DFT-r2SCAN gives TaMg<sub>2</sub>Ag<sub>3</sub>O<sub>6</sub> (No. 193) a volume per atom of 13 A^3/atom.

DFT-PBEsol gives the (11-21) surface of ScCo3B2 (P6/mmm) (no spin) a surface energy γ of 2.8 J/m².

DFT-r2SCAN gives V<sub>12</sub>AuAg<sub>11</sub>F<sub>72</sub> (No. 10) a volume per atom of 14 A^3/atom.

DFT-HSE06 gives TlLa2BiO7 (Imma) a calculated band-gap energy of 1.7 eV.

r²SCAN+U predicts that Mn<sub>17</sub>Mg<sub>13</sub>O<sub>48</sub> (No. 2) has a calculated band-gap energy of 0.1 eV.

DFT-PBEsol gives Cu<sub>3</sub>La<sub>2</sub>Ba<sub>10</sub>O<sub>6</sub>N<sub>6</sub> (No. 71) a shear modulus of 32 GPa and a Young's modulus of 85 GPa.

DFT-r2SCAN gives VAlBeO<sub>4</sub> (No. 62) a max. atomic moment of 1.42 μB and a μ_0M_s of 0.00 T.

DFT-r2SCAN predicts that RuTaTe<sub>4</sub> (No. 31) has a volume per atom of 27 A^3/atom.